compound; symmetry; case; theory; result
HfTa2N; Immm; (101) slab; r²SCAN+rVV10; surface energy 2.7 J/m2
W6ReIr; Pm-3; -; r2SCAN; bulk modulus 334 GPa